Within r2SCAN, a nearest-neighbor O$_{i}$–O$_{i}$ pair in 4H-SiC in No. 186 (4H polytype, charge 0, Cs symmetry, local vibrational mode: the 4th highest of 4, mainly a stretch of Si-O, in a phonon gap) (remark: its lab check passed, but had no case like this) is found to have a harmonic vibrational frequency of 693 cm-1 and a harmonic frequency with ¹⁸O replacing ¹⁶O at both O sites of the defect of 680 cm-1.
The band of the O-H stretch of OH bonded to Hf (3 modes per cell) at the reacting site before the step O-H* + HfI4 → O-HfI3* + HI on OH-covered monoclinic HfO$_{2}$($\bar{1}$11) (2.3 terminal OH nm⁻², 2.3 bridging OH nm⁻²) (1.3 nm² cell) was studied in rev-vdW-DF2 (remark: such values missed their lab check in r2SCAN+rVV10), where its harmonic band position averaged over modes with intensities as weights equals 3684 cm-1.
F on O's site next to a vacancy of Si in alpha-quartz SiO2 in P3221 (charge +1, C1 symmetry, local vibrational mode: the 2nd highest of 2 found about its light atoms, mainly a stretch of Si-F, in a phonon gap) was studied in r2SCAN (remark: its lab check passed, but had no case like this; further local modes may be missing), where its harmonic vibrational frequency equals 956 cm-1, its harmonic wavenumber for a supercell of 72 lattice sites with single-k-point sampling equals 957 cm-1 and its harmonic frequency with one ²⁸Si atom 1.57 Å from the defect's F replaced by ³⁰Si equals 942 cm-1.
The band of the bend of OH bonded to two Al (one mode per cell) at the reacting site before the step O-MoF5* + H2O → O-MoF4(OH)* + HF (earlier: MoF6 binds at O-H and loses F as HF) on surface-hydroxylated α-Al$_{2}$O$_{3}$(0001) with bridge-bonded OH at an areal density of 15.3 nm⁻² (1.4 nm² cell) was studied in rev-vdW-DF2 (remark: such values missed their lab check in r2SCAN+rVV10; less sure, as it couples to atoms that were held), where its harmonic frequency equals 874 cm-1.
Within PBEsol, the band of the symmetric C-H stretch of CH3 bonded to Si (2 modes per cell) at the reacting site after the step SiMe3(NMe2) → SiMe3* + NMe2* on bare AlN(10-10) (0.9 nm² cell) (remark: the product may have lower forms) is found to have a harmonic band position averaged over modes with intensities as weights of 2938 cm-1.
A nearest-neighbor Al$_{Ga}$–V$_{O}$ pair in monoclinic InGaZnO$_{4}$ in No. 10 (Ga and Zn ordered in rows, charge +2, C1 symmetry, local vibrational mode: the highest of 4, mainly a stretch of O-Al) was studied in PBEsol at r²SCAN's lattice (remark: its lab check passed, but had no case like this; the structure may be metastable in r2SCAN), where its harmonic vibrational frequency equals 770 cm-1.
A nearest-neighbor Ti$_{Hf}$–H$_{i}$ pair in hafnon (HfSiO$_{4}$) (charge +1, C1 symmetry, local vibrational mode: the highest of 4, mainly a stretch of O-H) was studied in RPBE at r²SCAN's lattice, where its harmonic vibrational frequency equals 3239 cm-1.
The band of the C-H stretch of CH3 bonded to N (one mode per cell) at the reacting site after the step Hf(NEtMe)4 → Hf(NEtMe)3* + NEtMe* on bare Si(100), with buckled dimers (p(2×2)) (1.2 nm² cell) was studied in rev-vdW-DF2 (remark: the product may have lower forms), where its harmonic frequency equals 2904 cm-1.
Within ωB97X-D3(BJ), gaseous Pb(OH) (name: hydroxolead) is found to have a harmonic frequency ω_1 (of 3 modes, lowest first) of 546 cm-1, a harmonic frequency ω_2 (of 3 modes, lowest first) of 711 cm-1 and a harmonic frequency ω_3 (of 3 modes, lowest first) of 3883 cm-1.
Within r2SCAN, a nearest-neighbor C$_{O}$–Mo$_{In}$ pair in bixbyite In$_{2}$O$_{3}$ in No. 206 (charge +3, C1 symmetry, local vibrational mode: the highest of 2, an asymmetric O-C-Mo stretch) (remark: its lab check passed, but had no case like this) is found to have a harmonic vibrational frequency of 1280 cm-1, a harmonic vibrational wavenumber after ¹²C → ¹³C isotopic substitution of the defect's C of 1244 cm-1 and a harmonic frequency ω with an O atom 1.33 Å away from the defect's C labeled as ¹⁸O instead of ¹⁶O of 1263 cm-1.
gaseous WO2S (name: dioxosulfidotungsten) was studied in ωB97X-D3(BJ), where its harmonic frequency ω_1 (of 6 modes, lowest first) equals 220 cm-1, its harmonic frequency ω_2 (of 6 modes, lowest first) equals 251 cm-1, its harmonic frequency ω_3 (of 6 modes, lowest first) equals 339 cm-1, its harmonic frequency ω_4 (of 6 modes, lowest first) equals 562 cm-1, its harmonic frequency ω_5 (of 6 modes, lowest first) equals 995 cm-1 and its harmonic frequency ω_6 (of 6 modes, lowest first) equals 1053 cm-1.
Within r²SCAN+rVV10, the band of the bend of GeH bonded to three Ge (6 modes per cell) at the reacting site after the step Ge-H* + Hf(NMe2)4 → Ge-Hf(NMe2)3* + HNMe2 on H-terminated Ge(100)-(2×1) (one H per dimer atom) (1.3 nm² cell) (remark: the product may have lower forms) is found to have a harmonic band position averaged over modes with intensities as weights of 557 cm-1 and a harmonic frequency of the deuterated isotopologue (D replacing H) of 398 cm-1.
Within HSE06 at r²SCAN's lattice, Hf on Zr's site next to interstitial O in monoclinic ZrO2 in P21/c (charge +2, C1 symmetry, local vibrational mode: the only one) (remark: its lab check passed, but had no case like this; may lie within the host's longitudinal optical band) is found to have a harmonic vibrational frequency of 954 cm-1.
gaseous IrO3⁺ (singlet, cation of: iridium trioxide) was studied in ωB97X-D3(BJ), where its harmonic frequency ω_1 (of 6 modes, lowest first) equals 179 cm-1, its harmonic frequency ω_2 (of 6 modes, lowest first) equals 312 cm-1, its harmonic frequency ω_3 (of 6 modes, lowest first) equals 314 cm-1, its harmonic frequency ω_4 (of 6 modes, lowest first) equals 1058 cm-1, its harmonic frequency ω_5 (of 6 modes, lowest first) equals 1058 cm-1 and its harmonic frequency ω_6 (of 6 modes, lowest first) equals 1113 cm-1.
gaseous SbHBr⁺ (singlet, cation of: bromohydridoantimony) was studied in ωB97X-D3(BJ), where its harmonic frequency ω_1 (of 3 modes, lowest first) equals 328 cm-1, its harmonic frequency ω_2 (of 3 modes, lowest first) equals 677 cm-1 and its harmonic frequency ω_3 (of 3 modes, lowest first) equals 2040 cm-1.
Within r2SCAN, a nearest-neighbor N$_{Se}$–Nb$_{W}$ pair in 2H-WSe$_{2}$ in No. 194 (2H polytype, at the measured lattice, charge 0, Cs symmetry, local vibrational mode: the highest of 3) is found to have a harmonic vibrational frequency of 610 cm-1 and a harmonic LVM frequency (defect nitrogen as ¹⁵N instead of ¹⁴N) of 591 cm-1.